Simulation summary

fluorite-type AuAl$_{2}$, (3 1 1) face, 5.4 Å film by PBEsol+D3 (remark: doubtful) => N(E) within ~0.2 eV of E$_{F}$ 0.431 states/eV per atom
Ti2HfNb2C5 (R3m), neutral Nb-on-Ti antisite (site 2 of 2), 40-atom cell by hybrid DFT (HSE06) => N(E) within ~0.4 eV of E$_{F}$ 0.216 states/eV per atom
MgGaAs (No. 5), (1 0 0) face, 11.1 Å film by DFT (PBEsol) => ionization potential 4.47 eV
SrAg$_{2}$Te$_{2}$ (No. 164), (11$\bar{2}$0) face, 11.6 Å film by hybrid DFT (HSE06) => calculated E$_{g}$ (direct) 1.903 eV
Ta$_{3}$WSTe$_{7}$ (No. 8) by r2SCAN+rVV10 => unit cell dimension c 27.73 Å, ρ$_{calc}$ 8.828 g/cc, mean nearest-neighbor separation 2.731 Å, mean separation ⟨d⟩ between sulfur and its 3 closest neighbors 2.500 Å
CoPtNiSi₃ (#160), (11-20) surface, 5.6 Å film by optB88-vdW (remark: doubtful: the cells may differ in a second way, such as a distortion that only some of them made, so their differences needn't come from the stated change) => E$_{vac}$ − E$_{F}$ 4.94 eV
MgY$_{3}$Ag$_{4}$ (No. 123), scandium substituting for yttrium (site 3 of 3), 1 in 12 by DFT (r2SCAN) => N(E) within ~0.4 eV of E$_{F}$ 0.677 states/eV per atom
In$_{6}$N$_{5}$As (No. 157) by DFT (r2SCAN) => unit-cell parameter a 6.349 Å, unit cell dimension c 5.930 Å
CaRu$_{6}$P$_{4}$ (No. 187), neutral vacant ruthenium site (4-fold site), 33-atom cell by LAK (remark: doubtful: the average over energy may be far from the value at the Fermi level itself, and can even change the other way) => N(E) within ~0.4 eV of E$_{F}$ 0.493 states/eV per atom
TaRuCu2 (I4/mmm), (100) surface, 9.1 Å film by DFT (LDA) (remark: doubtful: it includes the strain energy of another functional's geometry) => E$_{surf}$ 2.90 J/m^2
Y$_{4}$Ag$_{3}$Zn (No. 123), gold substituting for zinc, 1 in 4 by hybrid DFT (HSE06) => N(E) within ~0.4 eV of E$_{F}$ 0.555 states/eV per atom
CrPdAs (Pnma), (001) surface, 11.3 Å film by hybrid DFT (HSE06) => N(E) within ~0.2 eV of E$_{F}$ 0.307 states/eV per atom, spin polarization near E$_{F}$ 18.87 %
Ti$_{2}$Ni$_{9}$Sb (No. 123), neutral interstitial boron atom, 48-atom cell, from the pure elements by DFT (r2SCAN) => ΔE$_{f}$ 0.18 eV
Mg$_{3}$ZnSn$_{2}$O$_{8}$ (No. 44), neutral vacant oxygen site (next to 2 Mg, 1 Sn and 1 Zn), 28-atom cell, from the pure elements by DFT (LDA) (remark: doubtful: it includes the strain energy of another functional's geometry) => ΔE$_{f}$ 4.84 eV
CoPt8 (I4/mmm), (100) surface, 16.5 Å film by MACE-MPA-0 (machine-learned potential) => E$_{surf}$ 2.12 J/m^2
TaNbO5 (Cc), neutral O vacancy (site 5 of 5), 28-atom cell by B3LYP => calculated largest energy gap near the Fermi level 2.691 eV, calculated HOMO-LUMO gap 1.619 eV, net μ$_{spin}$ per cell 2 μ_B, maximum local spin moment 0.450 μ_B